{"compound": "Cr2W", "space_group": "Fmmm, orthorhombic", "method": "PBEsol+DMFT", "calculated band gap [eV]": 0.00}
{"compound": "SrCs2F4", "space_group": "I4/mmm, tetragonal", "system": "(001)-plane biaxial strain: -0.5%", "method": "r²SCAN", "calculated band gap [eV]": 6.52}
{"compound": "Al4Co5Ge", "space_group": "P4/mmm, tetragonal", "system": "+0.5% axial strain in the [001] direction", "method": "r2SCAN+rVV10", "calculated band gap [eV]": 0.00}
{"compound": "Au5Ca", "space_group": "P6/mmm, hexagonal", "method": "PBEsol", "calculated band gap [eV]": 0.00, "experimental value": "Au5Ca (AuBe5 type, F-43m): band gap 0 eV (a metal, no gap)"}
{"compound": "ScO2 (scandium dioxide)", "space_group": "P-1, triclinic", "system": "+3% axial strain in the [001] direction", "method": "HSE06", "calculated band gap [eV]": 0.00}
{"compound": "TiAgKF6", "space_group": "P312, trigonal", "system": "keeping the KAgZrF6 lattice", "method": "HSE06", "calculated band gap [eV]": 4.81}
{"compound": "Mo2Si3C5", "space_group": "R3m, rhombohedral", "system": "-0.5% axial strain in the [0001] direction", "method": "r2SCAN+D3(BJ)+SOC", "calculated band gap [eV]": 0.00}
{"compound": "AgHg2GaS4", "space_group": "I-42m", "system": "-1% biaxial strain in the (001) plane", "method": "HSE06", "calculated band gap [eV]": 1.20}
{"compound": "alpha-tin monosulfide", "space_group": "Pnma, orthorhombic", "method": "HISS", "calculated band gap [eV]": 1.56, "experimental value": "band gap 1.1 eV (herzenbergite, indirect)"}
{"compound": "Cu2MgBaP2", "space_group": "P-3m1, trigonal", "system": "(11-20)-plane biaxial strain: -1%", "method": "optB86b-vdW", "calculated band gap [eV]": 0.00}
{"compound": "NbPd4", "space_group": "I4/m", "system": "-1.5% biaxial strain in the (001) plane", "method": "HSE06", "calculated band gap [eV]": 0.00}
{"compound": "HfSn2SiO8", "space_group": "C2/m, monoclinic", "method": "r²SCAN", "calculated band gap [eV]": 3.18}
{"compound": "Sc2InYN4", "space_group": "R-3m", "method": "HSE06", "calculated band gap [eV]": 1.72}
{"compound": "SrCa5O6", "space_group": "C2/m", "method": "HISS", "calculated band gap [eV]": 6.05}
{"compound": "HgZn2Te3", "space_group": "Imm2", "method": "LDA", "calculated band gap [eV]": 0.58}
{"compound": "Mg2TiGeO6", "space_group": "C2/m", "method": "HSE06", "calculated band gap [eV]": 3.83}
{"compound": "In2AlAs3", "space_group": "Imm2", "method": "B3LYP", "calculated band gap [eV]": 1.32}
{"compound": "alpha-tin monoxide", "space_group": "P4/nmm, tetragonal", "system": "-2% axial strain in the [110] direction", "method": "r²SCAN", "calculated band gap [eV]": 0.00, "experimental value": "unstrained SnO (P4/nmm): band gap 0.7 eV (indirect, optical absorption)"}
{"compound": "HfS (hafnium monosulfide)", "space_group": "P6_3/mmc, hexagonal", "system": "keeping the TiS lattice", "method": "HISS", "calculated band gap [eV]": 0.00}
{"compound": "InSbGeTe4", "space_group": "R3m, rhombohedral", "system": "+2% biaxial strain in (0001), no Poisson relaxation", "method": "rVV10", "remark": "doubtful: the gap is so narrow that the bands may be crossed or inverted", "calculated band gap [eV]": 0.09}
{"compound": "SnLa", "space_group": "P2_1/m, monoclinic", "method": "HISS", "calculated band gap [eV]": 0.00}
{"compound": "Zn2HgCdSe4", "space_group": "Cm, monoclinic", "system": "-1% axial strain in the [100] direction", "method": "MS2", "calculated band gap [eV]": 0.64}
{"compound": "Nb5W2", "space_group": "R-3m", "method": "HSE06", "calculated band gap [eV]": 0.00}
{"compound": "Zr2Si", "space_group": "I4/mcm", "method": "MS2", "calculated band gap [eV]": 0.00, "experimental value": "band gap 0 eV (tetragonal, metallic, no gap)"}